Calculated properties

According to r2SCAN+rVV10, WTeS (P-3m1) has a lattice thermal conductivity along a at 300 K by the Boltzmann equation in r2SCAN of 41.83 W/(m K), a lattice thermal conductivity along b at 300 K by the Boltzmann equation in r2SCAN of 41.83 W/(m K), a lattice thermal conductivity along c at 300 K by the Boltzmann equation in r2SCAN of 0.93 W/(m K), a free path beyond which half of the heat is carried at 300 K by the Boltzmann equation in r2SCAN of 132.5 nm, a mean lattice thermal conductivity with one isotope of each element at 300 K by the Boltzmann equation in r2SCAN of 29.93 W/(m K) and a share of the heat-carrying phonons' scattering that is by four-phonon collisions at 300 K by the Boltzmann equation in r2SCAN of 2.8 %.

In experiments on CdSe (P63mc), the thermal conductivity is 6.2 W/(m K) (hexagonal, point group 6mm, single crystal, in the basal plane, 293 K) and the thermal conductivity is 6.9 W/(m K) (hexagonal, single crystal, along c, undoped). At the r2SCAN+rVV10 level, cadmoselite (cadmium(II) selenide) shows a lattice thermal conductivity along a at 300 K by the Boltzmann equation in r2SCAN of 5.07 W/(m K), a lattice thermal conductivity along b at 300 K by the Boltzmann equation in r2SCAN of 5.07 W/(m K), a lattice thermal conductivity along c at 300 K by the Boltzmann equation in r2SCAN of 5.56 W/(m K), a free path beyond which half of the heat is carried at 300 K by the Boltzmann equation in r2SCAN of 72.5 nm, a mean lattice thermal conductivity with one isotope of each element at 300 K by the Boltzmann equation in r2SCAN of 5.33 W/(m K) and a share of the heat-carrying phonons' scattering that is by four-phonon collisions at 300 K by the Boltzmann equation in r2SCAN of 45.2 %.

At the r2SCAN meta-GGA level, tetragonal SnMg2GeAs4 (I-4) shows a lattice thermal conductivity along a at 300 K by the Boltzmann equation in r2SCAN of 13.27 W/(m K), a lattice thermal conductivity along b at 300 K by the Boltzmann equation in r2SCAN of 13.27 W/(m K), a lattice thermal conductivity along c at 300 K by the Boltzmann equation in r2SCAN of 13.97 W/(m K), a free path beyond which half of the heat is carried at 300 K by the Boltzmann equation in r2SCAN of 208.3 nm, a mean lattice thermal conductivity with one isotope of each element at 300 K by the Boltzmann equation in r2SCAN of 13.82 W/(m K) and a share of the heat-carrying phonons' scattering that is by four-phonon collisions at 300 K by the Boltzmann equation in r2SCAN of 9.0 %.

At the r2SCAN+rVV10 level, orthorhombic silicon(IV) selenide (Ibam) shows a lattice thermal conductivity along a at 300 K by the Boltzmann equation in r2SCAN of 0.71 W/(m K), a lattice thermal conductivity along b at 300 K by the Boltzmann equation in r2SCAN of 0.81 W/(m K), a lattice thermal conductivity along c at 300 K by the Boltzmann equation in r2SCAN of 15.14 W/(m K), a free path beyond which half of the heat is carried at 300 K by the Boltzmann equation in r2SCAN of 20.5 nm, a mean lattice thermal conductivity with one isotope of each element at 300 K by the Boltzmann equation in r2SCAN of 5.83 W/(m K) and a share of the heat-carrying phonons' scattering that is by four-phonon collisions at 300 K by the Boltzmann equation in r2SCAN of 18.9 %.

According to r2SCAN meta-GGA, orthorhombic SnAg2Te2Se (Cmc21) has a lattice thermal conductivity along a at 300 K by the Boltzmann equation in r2SCAN of 0.63 W/(m K), a lattice thermal conductivity along b at 300 K by the Boltzmann equation in r2SCAN of 0.61 W/(m K), a lattice thermal conductivity along c at 300 K by the Boltzmann equation in r2SCAN of 0.69 W/(m K), a free path beyond which half of the heat is carried at 300 K by the Boltzmann equation in r2SCAN of 37.8 nm, a mean lattice thermal conductivity with one isotope of each element at 300 K by the Boltzmann equation in r2SCAN of 0.65 W/(m K) and a share of the heat-carrying phonons' scattering that is by four-phonon collisions at 300 K by the Boltzmann equation in r2SCAN of 29.9 %.

According to r2SCAN meta-GGA, chalcopyrite silver aluminium diselenide (I-42d) has a lattice thermal conductivity along a at 300 K by the Boltzmann equation in r2SCAN of 0.92 W/(m K), a lattice thermal conductivity along b at 300 K by the Boltzmann equation in r2SCAN of 0.92 W/(m K), a lattice thermal conductivity along c at 300 K by the Boltzmann equation in r2SCAN of 0.72 W/(m K), a free path beyond which half of the heat is carried at 300 K by the Boltzmann equation in r2SCAN of 10.2 nm, a mean lattice thermal conductivity with one isotope of each element at 300 K by the Boltzmann equation in r2SCAN of 0.86 W/(m K) and a share of the heat-carrying phonons' scattering that is by four-phonon collisions at 300 K by the Boltzmann equation in r2SCAN of 35.0 %.

According to r2SCAN meta-GGA, orthorhombic Sr2PbO4 (strontium orthoplumbate) (Pbam) has a lattice thermal conductivity along a at 300 K by the Boltzmann equation in r2SCAN of 5.92 W/(m K), a lattice thermal conductivity along b at 300 K by the Boltzmann equation in r2SCAN of 6.02 W/(m K), a lattice thermal conductivity along c at 300 K by the Boltzmann equation in r2SCAN of 8.86 W/(m K), a free path beyond which half of the heat is carried at 300 K by the Boltzmann equation in r2SCAN of 56.2 nm, a mean lattice thermal conductivity with one isotope of each element at 300 K by the Boltzmann equation in r2SCAN of 6.95 W/(m K) and a share of the heat-carrying phonons' scattering that is by four-phonon collisions at 300 K by the Boltzmann equation in r2SCAN of 5.8 %.

According to r2SCAN meta-GGA, monoclinic Sn2Be2As3P (C2) has a lattice thermal conductivity along a at 300 K by the Boltzmann equation in r2SCAN of 23.48 W/(m K), a lattice thermal conductivity along b at 300 K by the Boltzmann equation in r2SCAN of 24.75 W/(m K), a lattice thermal conductivity along c at 300 K by the Boltzmann equation in r2SCAN of 24.61 W/(m K), a free path beyond which half of the heat is carried at 300 K by the Boltzmann equation in r2SCAN of 358.7 nm, a mean lattice thermal conductivity with one isotope of each element at 300 K by the Boltzmann equation in r2SCAN of 25.82 W/(m K) and a share of the heat-carrying phonons' scattering that is by four-phonon collisions at 300 K by the Boltzmann equation in r2SCAN of 5.9 %.

According to r2SCAN meta-GGA, orthorhombic MgP2 (Pna21) has a lattice thermal conductivity along a at 300 K by the Boltzmann equation in r2SCAN of 10.82 W/(m K), a lattice thermal conductivity along b at 300 K by the Boltzmann equation in r2SCAN of 11.94 W/(m K), a lattice thermal conductivity along c at 300 K by the Boltzmann equation in r2SCAN of 14.94 W/(m K), a free path beyond which half of the heat is carried at 300 K by the Boltzmann equation in r2SCAN of 130.9 nm, a mean lattice thermal conductivity with one isotope of each element at 300 K by the Boltzmann equation in r2SCAN of 12.70 W/(m K) and a share of the heat-carrying phonons' scattering that is by four-phonon collisions at 300 K by the Boltzmann equation in r2SCAN of 7.3 %.

At the r2SCAN meta-GGA level, rhombohedral YCrB2O6 (R-3) (remark: without scattering by spins) shows a lattice thermal conductivity along a at 300 K by the Boltzmann equation in r2SCAN of 13.15 W/(m K), a lattice thermal conductivity along b at 300 K by the Boltzmann equation in r2SCAN of 13.15 W/(m K), a lattice thermal conductivity along c at 300 K by the Boltzmann equation in r2SCAN of 10.79 W/(m K), a mean lattice thermal conductivity with one isotope of each element at 300 K by the Boltzmann equation in r2SCAN of 12.47 W/(m K) and a lattice thermal conductivity in its best direction at 300 K by the Boltzmann equation in r2SCAN of 13.15 W/(m K).

At the r2SCAN meta-GGA level, orthorhombic PtHf3N (Cmcm) (remark: without scattering by electrons; metallic, and in good metals electrons carry most of the heat; the lattice part leaves out scattering by electrons, so may be too high) shows a lattice thermal conductivity along a at 300 K by the Boltzmann equation in r2SCAN of 7.00 W/(m K), a lattice thermal conductivity along b at 300 K by the Boltzmann equation in r2SCAN of 4.16 W/(m K), a lattice thermal conductivity along c at 300 K by the Boltzmann equation in r2SCAN of 6.44 W/(m K), a mean lattice thermal conductivity with one isotope of each element at 300 K by the Boltzmann equation in r2SCAN of 5.93 W/(m K) and a lattice thermal conductivity in its best direction at 300 K by the Boltzmann equation in r2SCAN of 7.00 W/(m K).

At the r2SCAN+rVV10 level, orthorhombic AlSr3P3 (Cmce) shows a lattice thermal conductivity along a at 300 K by the Boltzmann equation in r2SCAN of 2.39 W/(m K), a lattice thermal conductivity along b at 300 K by the Boltzmann equation in r2SCAN of 2.44 W/(m K), a lattice thermal conductivity along c at 300 K by the Boltzmann equation in r2SCAN of 2.88 W/(m K), a free path beyond which half of the heat is carried at 300 K by the Boltzmann equation in r2SCAN of 58.0 nm, a mean lattice thermal conductivity with one isotope of each element at 300 K by the Boltzmann equation in r2SCAN of 2.57 W/(m K) and a share of the heat-carrying phonons' scattering that is by four-phonon collisions at 300 K by the Boltzmann equation in r2SCAN of 5.0 %.

At the r2SCAN meta-GGA level, monoclinic AcSiSe3 (P21/c) shows a lattice thermal conductivity along a at 300 K by the Boltzmann equation in r2SCAN of 1.14 W/(m K), a lattice thermal conductivity along b at 300 K by the Boltzmann equation in r2SCAN of 1.46 W/(m K), a lattice thermal conductivity along c at 300 K by the Boltzmann equation in r2SCAN of 1.42 W/(m K), a free path beyond which half of the heat is carried at 300 K by the Boltzmann equation in r2SCAN of 39.2 nm, a mean lattice thermal conductivity with one isotope of each element at 300 K by the Boltzmann equation in r2SCAN of 1.36 W/(m K) and a share of the heat-carrying phonons' scattering that is by four-phonon collisions at 300 K by the Boltzmann equation in r2SCAN of 4.6 %.

According to r2SCAN meta-GGA, cubic Ti3SiO8 (P-43m) has a lattice thermal conductivity along a at 300 K by the Boltzmann equation in r2SCAN of 3.75 W/(m K), a lattice thermal conductivity along b at 300 K by the Boltzmann equation in r2SCAN of 3.75 W/(m K), a lattice thermal conductivity along c at 300 K by the Boltzmann equation in r2SCAN of 3.75 W/(m K), a free path beyond which half of the heat is carried at 300 K by the Boltzmann equation in r2SCAN of 2.8 nm, a mean lattice thermal conductivity with one isotope of each element at 300 K by the Boltzmann equation in r2SCAN of 3.75 W/(m K) and a share of the heat-carrying phonons' scattering that is by four-phonon collisions at 300 K by the Boltzmann equation in r2SCAN of 11.4 %.

At the r2SCAN meta-GGA level, CuPt-ordered In0.5Ga0.5P (R3m) shows a lattice thermal conductivity along a at 300 K by the Boltzmann equation in r2SCAN of 45.74 W/(m K), a lattice thermal conductivity along b at 300 K by the Boltzmann equation in r2SCAN of 45.74 W/(m K), a lattice thermal conductivity along c at 300 K by the Boltzmann equation in r2SCAN of 42.45 W/(m K), a free path beyond which half of the heat is carried at 300 K by the Boltzmann equation in r2SCAN of 332.1 nm, a mean lattice thermal conductivity with one isotope of each element at 300 K by the Boltzmann equation in r2SCAN of 45.84 W/(m K) and a share of the heat-carrying phonons' scattering that is by four-phonon collisions at 300 K by the Boltzmann equation in r2SCAN of 20.1 %.

At the r2SCAN meta-GGA level, LiAlTe2 (I-42d) shows a lattice thermal conductivity along a at 300 K by the Boltzmann equation in r2SCAN of 6.39 W/(m K), a lattice thermal conductivity along b at 300 K by the Boltzmann equation in r2SCAN of 6.39 W/(m K), a lattice thermal conductivity along c at 300 K by the Boltzmann equation in r2SCAN of 8.63 W/(m K), a free path beyond which half of the heat is carried at 300 K by the Boltzmann equation in r2SCAN of 112.6 nm, a mean lattice thermal conductivity with one isotope of each element at 300 K by the Boltzmann equation in r2SCAN of 7.45 W/(m K) and a share of the heat-carrying phonons' scattering that is by four-phonon collisions at 300 K by the Boltzmann equation in r2SCAN of 14.0 %.